{"compound": "α-cristobalite SiO2(101) with 4.9 single silanols per nm²", "system": "N atom (in C6H16HfN2; bonded to 2 C and Hf; one of 2 alike) of the adsorbed product of the step O-Hf(NEtMe)3* + H → O-Hf(NEtMe)2* + HNEtMe (earlier: Hf(NEtMe)4 binds at O-H and loses NEtMe as HNEtMe), coverage 0.61 per nm²", "method": "PBEsol ΔSCF on r²SCAN+rVV10 geometries", "remark": "not checked against measurements; the product may have lower forms", "N 1s core-electron binding energy (CEBE) relative to that of N with 2 C and one Hf as bonded neighbors in the free TEMAH molecule [eV]": 0.17}